molybdenum at the coincidence-lattice interface of rhodium (111) with the (0001) face of β-phase Si3N4, 1 solute per 1.56 nm², 25:3 surface unit cell match, twist angle 30°, Si3N4 strain 2% and 2% by r2SCAN meta-GGA (remark: not checked against measurements; an idealized interface, with no sites tried inside the Si3N4) -> E_seg,min (from a bulk Rh substitutional site, negative if bound) -0.23 eV
amorphous Ga-Zn oxide (Ga:Zn = 1:5), O vacancy (charge +1; the missing O was bonded to 2 Ga and 1 Zn; nearest metals Ga at 1.6 Å, Ga at 1.9 Å, Zn at 2.2 Å, Zn at 3.0 Å and Zn at 3.4 Å) by HSE06 hybrid DFT (remark: not checked against measurements; a learned potential made the glass; the structure isn't a minimum in HSE06) -> energy relative to the average of the two neighboring charge states (positive if this form is never stable) 1.54 eV